Calculated properties

Within DFT-HSE06, Pd hopping between interstitial positions in HfO$_{2}$ (#29) (path: the lowest for long-range travel along one line, charge 0) (remark: not checked against measurements) is found to have a ΔP$_{min}$, lowest principal value of the transition-state elastic dipole tensor less the orientational average of the ground-state one (P > 0 for expansion) of -5.6 eV, a middle eigenvalue of ΔP = P$_{saddle}$ − ⟨P$_{ground}$ state⟩, with ⟨ ⟩ the average over orientations (positive for lattice expansion) of 4.2 eV and a maximum eigenvalue of the elastic dipole difference P$_{saddle}$ − ⟨P$_{gs}$⟩, with ⟨ ⟩ the average over orientations (positive = expansive) of 13.5 eV.

As hopping between interstitial positions in beta-SiC (path: the lowest for long-range travel, charge +1) was studied in DFT-HSE06 (remark: a change of spin could lower the barrier; a rival form or path lies close; not checked against measurements), where its ΔP$_{min}$, lowest principal value of the transition-state elastic dipole tensor less the orientational average of the ground-state one (P > 0 for expansion) equals -21.4 eV, its middle eigenvalue of ΔP = P$_{saddle}$ − ⟨P$_{ground}$ state⟩, with ⟨ ⟩ the average over orientations (positive for lattice expansion) equals -16.8 eV and its maximum eigenvalue of the elastic dipole difference P$_{saddle}$ − ⟨P$_{gs}$⟩, with ⟨ ⟩ the average over orientations (positive = expansive) equals 11.4 eV.

Within DFT-r2SCAN, Cu hopping between interstitial positions in rutile GeO$_{2}$ (path: the lowest for long-range travel along one line, charge +2) (remark: the supercell may bias an open shell's anisotropy; not checked against measurements) is found to have a ΔP$_{min}$, lowest principal value of the transition-state elastic dipole tensor less the orientational average of the ground-state one (P > 0 for expansion) of -0.8 eV, a middle eigenvalue of ΔP = P$_{saddle}$ − ⟨P$_{ground}$ state⟩, with ⟨ ⟩ the average over orientations (positive for lattice expansion) of 1.0 eV and a maximum eigenvalue of the elastic dipole difference P$_{saddle}$ − ⟨P$_{gs}$⟩, with ⟨ ⟩ the average over orientations (positive = expansive) of 1.0 eV.

Within DFT-HSE06, H hopping between interstitial positions in zinc-blende InP (#216) (path: the lowest for long-range travel, charge +1) (remark: the same calculation in r2SCAN missed its lab check) is found to have a ΔP$_{min}$, lowest principal value of the transition-state elastic dipole tensor less the orientational average of the ground-state one (P > 0 for expansion) of -9.0 eV, a middle eigenvalue of ΔP = P$_{saddle}$ − ⟨P$_{ground}$ state⟩, with ⟨ ⟩ the average over orientations (positive for lattice expansion) of -1.8 eV and a maximum eigenvalue of the elastic dipole difference P$_{saddle}$ − ⟨P$_{gs}$⟩, with ⟨ ⟩ the average over orientations (positive = expansive) of -1.6 eV.

F hopping between interstitial positions in cubic Y$_{2}$O$_{3}$ (path: the lowest for long-range travel, charge -1) was studied in DFT-PBEsol (remark: a rival form or path lies close; not checked against measurements), where its ΔP$_{min}$, lowest principal value of the transition-state elastic dipole tensor less the orientational average of the ground-state one (P > 0 for expansion) equals -2.1 eV, its middle eigenvalue of ΔP = P$_{saddle}$ − ⟨P$_{ground}$ state⟩, with ⟨ ⟩ the average over orientations (positive for lattice expansion) equals 2.5 eV and its maximum eigenvalue of the elastic dipole difference P$_{saddle}$ − ⟨P$_{gs}$⟩, with ⟨ ⟩ the average over orientations (positive = expansive) equals 7.4 eV.

Cr hopping between interstitial positions in diamond cubic Si (path: the lowest for long-range travel, charge +1) was studied in DFT-HSE06 (remark: the same calculation in r2SCAN missed its lab check), where its ΔP$_{min}$, lowest principal value of the transition-state elastic dipole tensor less the orientational average of the ground-state one (P > 0 for expansion) equals -0.1 eV, its middle eigenvalue of ΔP = P$_{saddle}$ − ⟨P$_{ground}$ state⟩, with ⟨ ⟩ the average over orientations (positive for lattice expansion) equals 5.0 eV and its maximum eigenvalue of the elastic dipole difference P$_{saddle}$ − ⟨P$_{gs}$⟩, with ⟨ ⟩ the average over orientations (positive = expansive) equals 5.0 eV.

Au hopping between interstitial positions in C (#227) (path: the lowest for long-range travel, charge +1) was studied in DFT-PBEsol (remark: the same calculation in r2SCAN missed its lab check), where its ΔP$_{min}$, lowest principal value of the transition-state elastic dipole tensor less the orientational average of the ground-state one (P > 0 for expansion) equals -27.8 eV, its middle eigenvalue of ΔP = P$_{saddle}$ − ⟨P$_{ground}$ state⟩, with ⟨ ⟩ the average over orientations (positive for lattice expansion) equals 10.9 eV and its maximum eigenvalue of the elastic dipole difference P$_{saddle}$ − ⟨P$_{gs}$⟩, with ⟨ ⟩ the average over orientations (positive = expansive) equals 22.5 eV.

Within RPBE, H hopping between interstitial positions in W (#229) (path: the lowest for long-range travel) (remark: the same calculation in PBEsol missed its lab check) is found to have a ΔP$_{min}$, lowest principal value of the transition-state elastic dipole tensor less the orientational average of the ground-state one (P > 0 for expansion) of -2.2 eV, a middle eigenvalue of ΔP = P$_{saddle}$ − ⟨P$_{ground}$ state⟩, with ⟨ ⟩ the average over orientations (positive for lattice expansion) of 0.4 eV and a maximum eigenvalue of the elastic dipole difference P$_{saddle}$ − ⟨P$_{gs}$⟩, with ⟨ ⟩ the average over orientations (positive = expansive) of 2.5 eV.

Hf migration by the vacancy mechanism in β-Ga2O3 (C2/m) (path: the lowest for long-range travel along one line, on Ga's site, paired with a vacancy of Ga, charge -2) was studied in DFT-r2SCAN (remark: depends on the cell's size; not checked against measurements), where its ΔP$_{min}$, lowest principal value of the transition-state elastic dipole tensor less the orientational average of the ground-state one (P > 0 for expansion) equals -7.2 eV, its middle eigenvalue of ΔP = P$_{saddle}$ − ⟨P$_{ground}$ state⟩, with ⟨ ⟩ the average over orientations (positive for lattice expansion) equals -0.2 eV and its maximum eigenvalue of the elastic dipole difference P$_{saddle}$ − ⟨P$_{gs}$⟩, with ⟨ ⟩ the average over orientations (positive = expansive) equals 16.7 eV.

Zn hopping between interstitial positions in α-quartz SiO$_{2}$ (path: the lowest for long-range travel along one line, charge 0) was studied in DFT-r2SCAN (remark: a rival form or path lies close; not checked against measurements), where its ΔP$_{min}$, lowest principal value of the transition-state elastic dipole tensor less the orientational average of the ground-state one (P > 0 for expansion) equals -2.0 eV, its middle eigenvalue of ΔP = P$_{saddle}$ − ⟨P$_{ground}$ state⟩, with ⟨ ⟩ the average over orientations (positive for lattice expansion) equals 1.7 eV and its maximum eigenvalue of the elastic dipole difference P$_{saddle}$ − ⟨P$_{gs}$⟩, with ⟨ ⟩ the average over orientations (positive = expansive) equals 5.1 eV.

N hopping between interstitial positions in fcc Al (path: the lowest for long-range travel) was studied in DFT-r2SCAN (remark: the same calculation in PBEsol missed its lab check), where its ΔP$_{min}$, lowest principal value of the transition-state elastic dipole tensor less the orientational average of the ground-state one (P > 0 for expansion) equals -4.3 eV, its middle eigenvalue of ΔP = P$_{saddle}$ − ⟨P$_{ground}$ state⟩, with ⟨ ⟩ the average over orientations (positive for lattice expansion) equals 0.9 eV and its maximum eigenvalue of the elastic dipole difference P$_{saddle}$ − ⟨P$_{gs}$⟩, with ⟨ ⟩ the average over orientations (positive = expansive) equals 1.5 eV.

N migration by the vacancy mechanism in rock-salt TiC (Fm-3m) (path: the lowest for long-range travel, on C's site, paired with a vacancy of C) was studied in DFT-r2SCAN (remark: a rival form or path lies close; not checked against measurements), where its ΔP$_{min}$, lowest principal value of the transition-state elastic dipole tensor less the orientational average of the ground-state one (P > 0 for expansion) equals 6.5 eV, its middle eigenvalue of ΔP = P$_{saddle}$ − ⟨P$_{ground}$ state⟩, with ⟨ ⟩ the average over orientations (positive for lattice expansion) equals 9.5 eV and its maximum eigenvalue of the elastic dipole difference P$_{saddle}$ − ⟨P$_{gs}$⟩, with ⟨ ⟩ the average over orientations (positive = expansive) equals 24.9 eV.

Ru-vacancy-assisted migration of Ru-site Pt in hexagonal close-packed Ru (path: the lowest for long-range travel within one plane) was studied in RPBE (remark: a rival form or path lies close; the same calculation in PBEsol missed its lab check), where its ΔP$_{min}$, lowest principal value of the transition-state elastic dipole tensor less the orientational average of the ground-state one (P > 0 for expansion) equals 1.1 eV, its middle eigenvalue of ΔP = P$_{saddle}$ − ⟨P$_{ground}$ state⟩, with ⟨ ⟩ the average over orientations (positive for lattice expansion) equals 5.8 eV and its maximum eigenvalue of the elastic dipole difference P$_{saddle}$ − ⟨P$_{gs}$⟩, with ⟨ ⟩ the average over orientations (positive = expansive) equals 9.6 eV.

Ag-vacancy-assisted migration of Ag-site Si in Ag (#225) (path: the lowest for long-range travel) was studied in RPBE (remark: a rival form or path lies close; the same calculation in PBEsol missed its lab check), where its ΔP$_{min}$, lowest principal value of the transition-state elastic dipole tensor less the orientational average of the ground-state one (P > 0 for expansion) equals 0.0 eV, its middle eigenvalue of ΔP = P$_{saddle}$ − ⟨P$_{ground}$ state⟩, with ⟨ ⟩ the average over orientations (positive for lattice expansion) equals 1.6 eV and its maximum eigenvalue of the elastic dipole difference P$_{saddle}$ − ⟨P$_{gs}$⟩, with ⟨ ⟩ the average over orientations (positive = expansive) equals 2.9 eV.

Ir vacancy (V$_{\mathrm{Ir}}$) diffusion in fcc Ir (path: a nearest-neighbour hop) was studied in RPBE (remark: the same calculation in PBEsol missed its lab check), where its ΔP$_{min}$, lowest principal value of the transition-state elastic dipole tensor less the orientational average of the ground-state one (P > 0 for expansion) equals -1.7 eV, its middle eigenvalue of ΔP = P$_{saddle}$ − ⟨P$_{ground}$ state⟩, with ⟨ ⟩ the average over orientations (positive for lattice expansion) equals 5.3 eV and its maximum eigenvalue of the elastic dipole difference P$_{saddle}$ − ⟨P$_{gs}$⟩, with ⟨ ⟩ the average over orientations (positive = expansive) equals 18.9 eV.

O-vacancy-assisted migration of O-site C in anatase TiO$_{2}$ (#141) (path: the lowest for long-range travel along one line, charge 0) was studied in DFT-HSE06 (remark: a rival form or path lies close; not checked against measurements), where its ΔP$_{min}$, lowest principal value of the transition-state elastic dipole tensor less the orientational average of the ground-state one (P > 0 for expansion) equals -1.0 eV, its middle eigenvalue of ΔP = P$_{saddle}$ − ⟨P$_{ground}$ state⟩, with ⟨ ⟩ the average over orientations (positive for lattice expansion) equals 2.2 eV and its maximum eigenvalue of the elastic dipole difference P$_{saddle}$ − ⟨P$_{gs}$⟩, with ⟨ ⟩ the average over orientations (positive = expansive) equals 8.3 eV.

Within DFT-r2SCAN, C hopping between interstitial positions in beta-Si$_{3}$N$_{4}$ (path: the lowest for long-range travel along one line, charge -2) (remark: not checked against measurements) is found to have a ΔP$_{min}$, lowest principal value of the transition-state elastic dipole tensor less the orientational average of the ground-state one (P > 0 for expansion) of -17.4 eV, a middle eigenvalue of ΔP = P$_{saddle}$ − ⟨P$_{ground}$ state⟩, with ⟨ ⟩ the average over orientations (positive for lattice expansion) of -1.9 eV and a maximum eigenvalue of the elastic dipole difference P$_{saddle}$ − ⟨P$_{gs}$⟩, with ⟨ ⟩ the average over orientations (positive = expansive) of 10.7 eV.

Nb migration by the vacancy mechanism in C54 TiSi2 (Fddd) (path: the lowest for long-range travel, on Ti's site, paired with a vacancy of Ti) was studied in DFT-PBEsol (remark: a rival form or path lies close; not checked against measurements), where its ΔP$_{min}$, lowest principal value of the transition-state elastic dipole tensor less the orientational average of the ground-state one (P > 0 for expansion) equals -0.4 eV, its middle eigenvalue of ΔP = P$_{saddle}$ − ⟨P$_{ground}$ state⟩, with ⟨ ⟩ the average over orientations (positive for lattice expansion) equals 8.8 eV and its maximum eigenvalue of the elastic dipole difference P$_{saddle}$ − ⟨P$_{gs}$⟩, with ⟨ ⟩ the average over orientations (positive = expansive) equals 16.7 eV.

Within DFT-PBEsol, Cu hopping between interstitial positions in ZrHfO$_{4}$ (#7) (an ordered alloy, path: the lowest for long-range travel along one line, charge +1) (remark: a rival form or path lies close; not checked against measurements) is found to have a ΔP$_{min}$, lowest principal value of the transition-state elastic dipole tensor less the orientational average of the ground-state one (P > 0 for expansion) of -2.7 eV, a middle eigenvalue of ΔP = P$_{saddle}$ − ⟨P$_{ground}$ state⟩, with ⟨ ⟩ the average over orientations (positive for lattice expansion) of 1.5 eV and a maximum eigenvalue of the elastic dipole difference P$_{saddle}$ − ⟨P$_{gs}$⟩, with ⟨ ⟩ the average over orientations (positive = expansive) of 11.1 eV.

N-vacancy-assisted migration of N-site P in rock-salt TiN (path: the lowest for long-range travel) was studied in DFT-PBEsol (remark: a rival form or path lies close; not checked against measurements), where its ΔP$_{min}$, lowest principal value of the transition-state elastic dipole tensor less the orientational average of the ground-state one (P > 0 for expansion) equals 4.5 eV, its middle eigenvalue of ΔP = P$_{saddle}$ − ⟨P$_{ground}$ state⟩, with ⟨ ⟩ the average over orientations (positive for lattice expansion) equals 8.9 eV and its maximum eigenvalue of the elastic dipole difference P$_{saddle}$ − ⟨P$_{gs}$⟩, with ⟨ ⟩ the average over orientations (positive = expansive) equals 22.6 eV.

Within DFT-r2SCAN, O-vacancy-assisted migration of O-site Cl in corundum (Al$_{2}$O$_{3}$) (path: the lowest for long-range travel within one plane, charge +1) (remark: a rival form or path lies close; a doubtful electronic state; not checked against measurements) is found to have a ΔP$_{min}$, lowest principal value of the transition-state elastic dipole tensor less the orientational average of the ground-state one (P > 0 for expansion) of -1.2 eV, a middle eigenvalue of ΔP = P$_{saddle}$ − ⟨P$_{ground}$ state⟩, with ⟨ ⟩ the average over orientations (positive for lattice expansion) of 11.3 eV and a maximum eigenvalue of the elastic dipole difference P$_{saddle}$ − ⟨P$_{gs}$⟩, with ⟨ ⟩ the average over orientations (positive = expansive) of 13.9 eV.

Within DFT-HSE06, N hopping between interstitial positions in B4 ZnO (path: the lowest for long-range travel, charge +1) (remark: a rival form or path lies close; the supercell may bias an open shell's anisotropy; not checked against measurements) is found to have a ΔP$_{min}$, lowest principal value of the transition-state elastic dipole tensor less the orientational average of the ground-state one (P > 0 for expansion) of -6.0 eV, a middle eigenvalue of ΔP = P$_{saddle}$ − ⟨P$_{ground}$ state⟩, with ⟨ ⟩ the average over orientations (positive for lattice expansion) of -2.8 eV and a maximum eigenvalue of the elastic dipole difference P$_{saddle}$ − ⟨P$_{gs}$⟩, with ⟨ ⟩ the average over orientations (positive = expansive) of -1.5 eV.

In-vacancy-assisted migration of In-site Ca in bixbyite In$_{2}$O$_{3}$ (#206) (path: the lowest for long-range travel, charge -4) was studied in DFT-HSE06 (remark: the pair may not be bound; a rival form or path lies close; not checked against measurements), where its ΔP$_{min}$, lowest principal value of the transition-state elastic dipole tensor less the orientational average of the ground-state one (P > 0 for expansion) equals -8.1 eV, its middle eigenvalue of ΔP = P$_{saddle}$ − ⟨P$_{ground}$ state⟩, with ⟨ ⟩ the average over orientations (positive for lattice expansion) equals 2.4 eV and its maximum eigenvalue of the elastic dipole difference P$_{saddle}$ − ⟨P$_{gs}$⟩, with ⟨ ⟩ the average over orientations (positive = expansive) equals 5.2 eV.

Within DFT-HSE06, O hopping between interstitial positions in alpha-GaN (path: the lowest for long-range travel within one plane, charge 0) (remark: a rival form or path lies close; not checked against measurements) is found to have a ΔP$_{min}$, lowest principal value of the transition-state elastic dipole tensor less the orientational average of the ground-state one (P > 0 for expansion) of -9.4 eV, a middle eigenvalue of ΔP = P$_{saddle}$ − ⟨P$_{ground}$ state⟩, with ⟨ ⟩ the average over orientations (positive for lattice expansion) of 2.2 eV and a maximum eigenvalue of the elastic dipole difference P$_{saddle}$ − ⟨P$_{gs}$⟩, with ⟨ ⟩ the average over orientations (positive = expansive) of 6.2 eV.